At the GGA-PBEsol level, the silver impurity atom on the (111) facet of Pt (platinum) in Fm-3m (unreconstructed stepped (332) surface, 12.8 Å wide terraces, close-packed B steps with triangular microfacets, one step-edge Pt replaced by Ag every 8.3 Å along the edge) (remark: converged only to about 0.04 eV) shows a work function minus that of the bare surface of -0.12 eV.
At the r²SCAN level, an O atom (bonded to 3 In and 1 Zn; 2.63 Å from the defect) at an O vacancy holding two H (charge 0; as two H on metals; the missing O was bonded to 4 In and 1 Zn; nearest metals Zn at 1.7 Å, In at 2.4 Å, In at 2.6 Å, In at 2.7 Å and In at 2.7 Å) in amorphous In-Zn oxide (In:Zn = 5:1) (remark: not checked against measurements; a learned potential made the glass; with the core hole its sign may differ) shows an O 1s BE shift (initial state only) vs. mean O BE of the defect-free film of 0.65 eV and a change in the atom's initial-state O 1s binding energy on introducing the defect of 0.29 eV.
At the RPBE ΔSCF on r2SCAN+rVV10 geometries level, a surface W atom (bonded to 10 W, and to N of the adsorbate; level with the adsorbate-free surface's top heavy atom; one of 4 alike) beside adsorbed atomic N on bare W(110) (coverage 0.88 per nm²) (remark: its lab check passed, but had no case like this) shows a W 4f7/2 BE (vs. E_F, one-point calibration to experiment) of 31.39 eV and a W 4f7/2 chemical shift referenced to the substrate's own W 4f7/2 line of 0.00 eV.
At the HSE06 on r2SCAN geometries level, an ordered substitutional alloy with B occupying 1/32 of the Si sites in Si (silicon) in Fd-3m (electrically neutral I-43m cell of Si31B, tensile test along [111], fully relaxed apart from the imposed strain) (remark: not checked against measurements; a rough estimate, from a coarse k-mesh; earlier instabilities weren't tested) shows an estimated ideal tensile strength σ_ideal at the r2SCAN peak-stress strain of 24.4 GPa.
At the CCSD(T)//ωB97X-D3(BJ) level, gaseous SnHEt (name: ethylhydridotin) (remark: not checked against measurements) shows a vertical ionization energy of 8.29 eV, an adiabatic IE of 7.95 eV, a vertical first electron affinity of 0.92 eV, an EA_ad of 1.00 eV and an anion vertical detachment energy of 1.00 eV.
According to ωB97X-D3(BJ), the gas-phase reaction MoOF4 + cyclo[OSiH2OSiH2OSiH2OSiH2] → MoO(OSiH2OSiH2OSiH2OSiH2F)F3 (second reactant: a molecular model of a siloxane ring of four Si; surface modeled: silica) (remark: the new group bends back onto the metal, which a surface may not allow) has a Hirshfeld charge of the molybdenum atom in the product of 1.06 e and a q_Hirshfeld(Si) at the reaction site in the product of 0.47 e.
According to rev-vdW-DF2, solid Co(C15H21Si) (C15H21Si has SMILES CC1=C(C)C(C[Si](C)(C)c2ccc[cH-]2)=C1C) (P-1 molecular crystal with 4 formula units in the primitive unit cell) has a mean Co–C bond distance of 2.017 Å, a shortest non-bonded C...H distance between molecules of 2.57 Å, a shortest non-bonded Si...H distance between molecules of 3.04 Å, a shortest H···H contact between neighboring molecules of 2.12 Å and a shortest non-bonded Co...C distance between molecules of 4.27 Å.
According to transition-state theory on optB88-vdW//r2SCAN+rVV10, the reaction [C4H8O]* + Ru(tmm)(CO)3 → [C4H8O]Ru(tmm)(CO)2* + CO (Ru(tmm)(CO)3 = tricarbonyl(trimethylenemethane)ruthenium) at a full inhibitor layer of butanal (bound by butanal → C4H8O*; 0.9 per nm²) on amorphous Si3N4 with 4.3 NH2 and 4.3 NH per nm² (1.16 nm² cell, gas at 10 Pa) (remark: not checked against measurements; a spectator ligand has slipped on or left its metal; its edge-sharing tetrahedra may be unusually reactive; one patch of a glass that a learned potential made; the slab has a lower form; with estimated vibrations) has a base-10 logarithm of the per-site net rate in s⁻¹ at 150 °C, assuming no competing reactions of -24.1, a base-10 logarithm of the per-site net rate in s⁻¹ at 250 °C, assuming no competing reactions of -19.5 and a base-10 logarithm of the per-site net rate in s⁻¹ at 350 °C, assuming no competing reactions of -16.4.
At the r2SCAN+rVV10 level, a shorted MIM structure with iridium-terminated IrAl(001) plates and a (001)-oriented P4mm BaTiO3 insulator (16 cation planes thick, ending in TiO2 below and BaO above, CsCl-type IrAl strained to fit the film, abrupt single-domain model, polarized away from the top interface, at the interface that the polarization points toward) (remark: not checked against measurements; the electrode is strained by up to 6.2%) shows an areal density of O(film)–Ir(electrode) contacts of 12.7 per nm², a minimum O(film)–Ir(electrode) interatomic distance d_min of 2.08 Å, an avg. contact length, film O to electrode Ir of 2.08 Å, an areal density of Ti(film)–Ir(electrode) contacts of 25.4 per nm², a minimum Ti(film)–Ir(electrode) interatomic distance d_min of 2.77 Å and an avg. contact length, film Ti to electrode Ir of 2.77 Å.
At the HSE level, the S-on-W substitutional defect in suspended monolayer 2H-WS2 subjected to 4% equibiaxial tension (remark: a charge is only barely stable) shows a stable defect charge q (E_F = midgap) of 0.00 e, a largest stable q (signed) of 0.00 e and a most negative stable charge state of -1 e.
According to LAK + Boltzmann transport with a constant mean free path, LuPtGa in Pnma (r2SCAN-relaxed structure, b < a < c) (remark: the same calculation in r2SCAN missed its lab check; so anisotropic that a polycrystal's value can lie far from the mean) has an apparent carrier concentration from the magnitude of the mean Hall coefficient at 295 K of 9.10 ×10²² cm⁻³ and a μ_Hall/ℓ (T = 295 K, MFP ℓ in nm) of 0.476 cm² V⁻¹ s⁻¹.
At the r2SCAN+rVV10 level, one Kr atom in a-Al2O3 (transition state with closest guest–host pair Kr···O at 2.41 Å, in one cell's bottleneck, bounded by a ring of 5 Al plus 5 O and centred 1.26 Å from the nearest atom of the glass without the guest) (remark: a learned potential made the glass; bonds of the glass change) shows a highest harmonic vibrational wavenumber of the guest in the rigid glass of 260 cm-1 and a 2nd highest harmonic eigenfrequency of the guest with the glass immobilised of 190 cm-1.
At the ωB97X-D3(BJ) level, the gas-phase insertion TS for SiH2I2 + SiCl2 → SiHCl2SiHI2 (along the singlet reaction coordinate) shows a bond-breaking Si···H distance of 1.69 Å, a bond order (Mayer) of the Si–H bond undergoing cleavage of 0.44, an interatomic distance of the nascent Si-Si bond of 2.31 Å, a Mayer bond order for the newly forming silicon–silicon bond of 0.88, a r(Si–H) for the bond being formed of 1.74 Å and a MBO of the forming Si–H bond of 0.48.
According to harmonic transition-state theory on optB88-vdW//rev-vdW-DF2, dissociation of adsorbed SiCl2F into adsorbed SiCl2 and an adsorbed F atom on Ni-terminated δ-Ni2Si(100) (axes b < a < c) (remark: the same calculation in rev-vdW-DF2 missed its lab check on barriers) has a base-10 logarithm of the forward reaction rate constant in s⁻¹ at 200 °C of 0.8, a base-10 logarithm of the forward reaction rate constant in s⁻¹ at 300 °C of 2.9, a base-10 logarithm of the forward reaction rate constant in s⁻¹ at 400 °C of 4.4 and a base-10 logarithm of the per-site reverse rate constant in s⁻¹ at 300 °C and unit coverages of 8.5.
At the rev-vdW-DF2 level, CH3N(CH2)CH2 adsorbed on Mo(110) shows a d_min(C–Mo), adsorbate C to surface Mo of 2.29 Å, a d_min(N–Mo), adsorbate N to surface Mo of 2.15 Å and a length of the longest C-N bond within the adsorbed species of 1.47 Å.
According to RPBE, MoNi3 in Pmmn (a < b setting) (remark: not checked against measurements) has a combined area of the spin-up and spin-down Fermi surfaces of 28.8 Å⁻², a mean Fermi velocity v_F of 2.90 ×10⁵ m/s and a DOS at E_F of 0.889 states/(eV atom).
At the RPBE-D3//r2SCAN+rVV10 level, Si(nPr)Cl3 adsorbed on hydroxylated monoclinic HfO2(-111), with 2.3 terminal OH and 2.3 bridging OH per nm² (adsorbed as the whole molecule, 0.76 per square nanometre) (remark: not checked against measurements; at best metastable, as a reacted form is lower in r2SCAN+rVV10) shows an energy of adsorption, negative when adsorption is favorable of -0.97 eV.
According to rev-vdW-DF2, HiPr-amd adsorbed on Co/Si-terminated CoSi(100) (HiPr-amd: N,N'-diisopropylacetamidine) has an adsorption-induced change in zero-point energy of 0.02 eV, a q_Bader(ads) of -0.67 e, a Δφ on adsorption at 1.56 nm² per adsorbate of -1.07 eV and an upper end of the adsorbate's harmonic vibrational spectrum of 3325 cm-1.
At the r²SCAN level, Cl at the Mo/TaN coincidence phase boundary, (110) plane of Mo against the Ta-terminated (0001) plane of WC-type TaN (areal solute density 1/1.05 nm⁻², commensurate 15:14 surface cells, θ = 0.4°, ε(TaN) = 1.4%, -0.7%) (remark: not checked against measurements; an idealized interface, with no sites tried inside the TaN; the host has moments that may be an artifact) shows a free-surface segregation energy of a solute from a substitutional site in bulk Mo to the Mo fracture surface (negative if bound) of -6.31 eV.
According to transition-state theory on PBEsol with r2SCAN+rVV10's prefactor, an Al adatom on Au(111) (remark: the same calculation in r2SCAN+rVV10 missed its lab check on barriers; only a scale, as the barrier is under 3 kT) has a rate constant k_hop(100 °C) per path, easiest direction of 2.2e+11 s⁻¹, a rate constant k_hop(250 °C) per path, easiest direction of 4.9e+11 s⁻¹ and a rate constant k_hop(400 °C) per path, easiest direction of 7.8e+11 s⁻¹.
At the ωB97X-D3(BJ) level, the vapor-phase oxidative addition (OA) step RhCl(PF3)2 + H2O → RhH(OH)Cl(PF3)2 (remark: a species has a lower, rearranged form) shows a Hirshfeld charge of the rhodium atom in the product of 0.27 e.
According to RPBE//rev-vdW-DF2, the reaction Ni(tmeda)* + O* → Ni(CH3N(CH3)CH2CHN(CH3)CH3)* + OH* on Ni(111) (tmeda: tetramethylethylenediamine) (remark: this method puts whole depositions too far uphill) has a Δ_rE for separately adsorbed species of 0.69 eV.
According to r²SCAN, wurtzite Al0.75Sc0.25N alloyed with Ca and Ti at 8.33% and 8.33% of the cation sites, respectively (fully relaxed Al28Sc12Ti4Ca4N48 supercell, one special quasi-random structure) has a stiffened longitudinal acoustic velocity along c of 8.56 km/s.
At the r²SCAN level, an O_{C}-O_{i} pair in 4H-silicon carbide (4H polytype, charge 0, C1 but nearly Cs symmetry, atom: the other of the defect's two O, with 2 Si as neighbours) shows an ω_E (stiffest axis, all other atoms clamped) of 1002 cm-1, a middle principal Einstein frequency of the atom with the rest of the lattice held fixed of 519 cm-1 and a single-atom vibrational frequency in the softest direction with all other atoms frozen of 316 cm-1.
At the r²SCAN level, O_{i} in monoclinic zirconia in P2_1/c (charge state +2) shows a Q_O (Bader, single atom at r = 2.8 Å from the defect centre) of -1.35 e, a Q_O (Bader, single atom at r = 3.0 Å from the defect centre) of -1.36 e, a Q_Zr (Bader, single atom at r = 3.0 Å from the defect centre) of 2.66 e, a Q_O (Bader, single atom at r = 3.1 Å from the defect centre) of -1.35 e, an average Bader charge of 2 Zr atoms 3.1 Å from the defect center of 2.65 e and an average Bader charge of 2 O atoms 3.2 Å from the defect center of -1.33 e.
According to DFT-LDA, strontium-doped tetragonal Hf0.5Zr0.5O2 (space group P42/nmc) with Sr on 3.12% of its cation sites and compensating vacancies on 1.56% of its O sites (epitaxially strained to the (111) plane of the polar phase at +3% biaxial strain, in its own lowest-energy orientation, single Zr16Hf15SrO63 SQS) (remark: not checked against measurements; the tetragonal cell is distorted, and is tetragonal only on average) has a short lattice constant of the pseudocubic cell of 5.082 Å, a middle pseudocubic lattice parameter of 5.107 Å and a largest pseudocubic lattice parameter of 5.173 Å.
At the binary-encounter-Bethe (BEB) theory on Hartree-Fock orbitals with an ωB97M-V threshold level, gaseous NbF5 (name: niobium pentafluoride) (remark: not checked against measurements; Hartree-Fock's electronic state may differ from DFT's) shows a total EI cross section (20 eV) of 0.524 Å², a total EI cross section (30 eV) of 2.88 Å², a total EI cross section (50 eV) of 5.65 Å², a total EI cross section (70 eV) of 7.02 Å², a total EI cross section (100 eV) of 7.81 Å² and a total EI cross section (200 eV) of 7.48 Å².
At the r2SCAN with spin–orbit coupling level, SrIn in Fdd2 (r2SCAN-optimized geometry with lattice parameters c < a < b) (remark: its Fermi surface is small, so slight doping could change this greatly) shows a ρ₀λ product along a (constant mean free path approximation) of 101 ×10⁻¹⁶ Ω m², a ρλ along the b axis at constant λ of 177 ×10⁻¹⁶ Ω m², a product of bulk resistivity and electron mean free path for current along c, with constant mean free path of 244 ×10⁻¹⁶ Ω m² and a ratio λ/⟨σ⟩ of mean free path to direction-averaged conductivity (constant λ) of 153 ×10⁻¹⁶ Ω m².
According to r2SCAN+rVV10, Pb adatom on a free-standing 1H-MoS2 monolayer with a V_S2 column vacancy (top and bottom S of the same column missing) (in its adsorbed configuration) has a Q_B(Pb) of 0.63 e, a Hirshfeld spin moment of Pb of 0.00 Bohr magnetons, a total magnetization of 0 Bohr magnetons and a distance of closest approach between Pb and Mo atoms of 3.04 Å.
At the RPBE//rev-vdW-DF2 level, an adlayer of atomic B on Ir(111) (1.03 nm² cell) (remark: the surface itself rearranges) shows an integral formation energy per adsorbate at 13.6 nm⁻², BH3(g)/H2(g) references of -0.98 eV, an integral formation energy per adsorbate at 15.5 nm⁻², BH3(g)/H2(g) references of -0.98 eV, an integral formation energy per adsorbate at 17.4 nm⁻², BH3(g)/H2(g) references of -0.96 eV and an integral formation energy per adsorbate at 21.3 nm⁻², BH3(g)/H2(g) references of -0.94 eV.
According to a collision-limit estimate on ωB97M(2)//PBE0-D3(BJ), the gas-phase reaction CdMe → Cd + Me (remark: not checked against measurements) has a log10 of the upper-bound first-order rate constant (s⁻¹) in the high-pressure limit at 200 °C of 9.9, a log10 of the upper-bound first-order rate constant (s⁻¹) in the high-pressure limit at 300 °C of 10.8 and a log10 of the upper-bound first-order rate constant (s⁻¹) in the high-pressure limit at 400 °C of 11.5.
According to r2SCAN+rVV10, HfO2 in the polar orthorhombic Pca2_1 structure with Mo replacing 6.25% of the cations and 3.12% of the cation sites left empty for charge compensation (fully relaxed Hf29Mo2O64 supercell, one special quasi-random structure) (remark: not checked against measurements) has a B_H of 191 GPa and a VRH shear modulus of 107 GPa.